DFT (LDA) gives the (110) AlInSc3N5 surface [I4mm] (6.6 Å slab) a nearest-neighbor distance averaged over all atoms of 2.095 Å, an extent of the slab's atomic coordinates along the surface normal of 4.622 Å and a closest atom–atom distance of 1.919 Å.

DFT-PBEsol gives the (11-20) GePb3C3Sn surface [P3m1] (7.9 Å slab) an E_vac − E_CBM of 4.4 eV.

PBE+D3 predicts that a nanosheet of AlOCl [Pmmn] (3 monolayers) has a cleaving energy of 0.2 J m⁻².

HSEsol gives the neutral selenium vacancy (site 2 of 5) in a sheet of Sn3SSe5 (calculated in a cell of 27 atoms) (remark: doubtful) an ionization potential (IP) of 4.9 eV.

DFT (r2SCAN) gives Sb substituting for Pb (site 3 of 3) in Pb6SeTe5 [P-3m1] (1 in 18) (remark: doubtful: the moment doesn't fit the electron count, so bands are partly filled on this k-mesh) a calculated width of the largest electronic gap close to EF of 0.743 eV and a calculated E_gap (HOMO-LUMO) of 0.000 eV.

GLLB-SC gives cubic perovskite PbCsI3 an electron effective mass of 0.20 m_e.

WC gives Zr substituting for Sc in Sc2GaN3 [P-3m1] (1 in 8) a calculated width of the largest electronic gap close to EF of 0.658 eV and a calculated E_gap (HOMO-LUMO) of 0.000 eV.

DFT-PBEsol gives AlGaNP [Pmm2] a formation enthalpy of -0.5 eV/atom.

DFT-PBEsol predicts that a nanosheet of Sn2Ge2S4Te3Se has an average DOS within approximately ±0.4 eV of the Fermi level of 0.419 states/eV per atom.

DFT (r2SCAN) gives the (110) surface of rock-salt PbTe [Fm-3m] (9.1 Å film) (remark: doubtful: it includes the strain energy of another functional's geometry) a surface energy of 0.3 J m⁻².

HSE06@PBE gives a neutral Si-on-Ge antisite (site 5 of 7) in Ge7Si [P3m1] (32-atom cell) a calculated width of the largest electronic gap close to EF of 0.712 eV and a calculated E_gap (HOMO-LUMO) of 0.712 eV.

DFT (r2SCAN) predicts that the (0001) α2-AlTi3 surface (11.5 Å slab) (remark: doubtful: it includes the strain energy of another functional's geometry) has a surface energy of 2.2 J m⁻².

DFT-PBEsol gives a nanosheet of Hf3TeSe2S3 a nearest-neighbor distance averaged over all atoms of 2.584 Å, a z_max − z_min of the atomic positions of 3.831 Å, a cell parameter a of 6.359 Å, a unit-cell parameter b of 11.07 Å, an average distance from Se to its 3 nearest neighbors of 2.660 Å and an average distance from Te to its 3 nearest neighbors of 2.876 Å.

rVV10 gives the neutral sulfur vacancy in CrSBr [Pmmn] (36 atoms per supercell, pure elements as reference) a formation energy of 3.0 eV.

r2SCAN+D3(BJ) predicts that the (001) rock-salt NaF surface (9.0 Å slab) has an E_vac − E_CBM of 0.5 eV.

PBEsol+D3(BJ) gives Cd3F2Br3Cl [Fmm2] (remark: doubtful: it relaxed to a cell whose proportions differ from the given one's by over 8%) a directional harmonic mean hole mass ⟨1/mh*⟩⁻¹ of 1.832 m_e, a max. Γ phonon freq. (computed cell) of 475.5 cm-1 and a Cd3F2Br4–Cd3F2Cl4 mixing energy (I4/mmm endmembers as reference) of -6.704 meV per atom.

PBE+D3(BJ) gives a nanosheet of BiSbSeTe2 [P2/m] (2 monolayers) an ionization potential (IP) of 4.9 eV.

AM05 predicts that Rh3Te4 [C2/m] has an average DOS within approximately ±0.2 eV of the Fermi level of 0.585 states/eV per atom.

DFT-PBE predicts that a neutral sulfur-on-selenium antisite defect (next to 1 Cd and 3 Zn) in Zn3Cd3S4Se2 [P3m1] (calculated in a cell of 36 atoms) has a mean outward displacement of first-shell atoms from the defect site of -0.089 Å and a maximum host-atom displacement of 0.099 Å.

SevenNet-0 (machine-learned potential) gives SiAs2O7 [P63/m] a formation enthalpy of -1.6 eV/atom.

DFT-PBE predicts that the (11-20) wurtzite ZnS surface (3.8 Å slab) has a surface energy of 0.3 J m⁻².

PET-OMat-S (machine-learned potential) predicts that Ga substituting for Sn in SnSiGe2 [R3m] (1 in 7) has a substitution energy E_sub of -0.2 eV.

DFT (LDA) gives a tellurium-for-antimony substitution (site 2 of 6) in Al5GaSb6 [Cm] (5.56% Te substitution) a calculated width of the largest electronic gap close to EF of 0.927 eV and a calculated E_gap (HOMO-LUMO) of 0.000 eV.

DFT-PBE predicts that a neutral lattice vacancy (site 2 of 3) in open-framework Si (Si24) [Cmcm] (calculated in a cell of 36 atoms) has a mean outward displacement of first-shell atoms from the defect site of -0.120 Å and a maximum host-atom displacement of 0.230 Å.

DFT (LDA) gives the (11-20) AlGaP2 surface [P3m1] (11.7 Å slab) an ionization potential (IP) of 5.7 eV.

DFT-PBE predicts that a cadmium-for-aluminum substitution (site 1 of 3) in Al4Ni3Co [Fmmm] (12.5% Cd substitution) (remark: doubtful) has a net magnetic moment of the simulation cell (spin only) of 1.353 μB.

DFT-PBE gives the neutral silicon vacancy in cubic V3Si (32-atom host supercell, Si-rich regime) a formation energy of 4.9 eV.

DFT-PBE predicts that Cs2PdI6 [I4/mmm] has a calculated energy gap of 0.5 eV.

DFT-PBE predicts that a neutral sulfur-on-selenium antisite defect (site 2 of 2) in Zn5S3Se2 [Cm] (calculated in a cell of 30 atoms) has a mean outward displacement of first-shell atoms from the defect site of -0.089 Å and a maximum host-atom displacement of 0.091 Å.

DFT-PBEsol gives Pt12GaGeSn2 [I4/mmm] a calculated energy gap of 0.0 eV.

PBE+D3(BJ) gives the (110) monoclinic Ga2O3 surface (9.0 Å slab) (remark: doubtful: it includes the strain energy of another functional's geometry) a surface energy of 1.7 J m⁻².

DFT (LDA) gives the (001) KCl surface (6.2 Å slab) a surface energy of 0.2 J m⁻². Measurements on it find a surface energy of 0.11 J/m² (single crystal, (001) face, 298 K, in air, cleavage).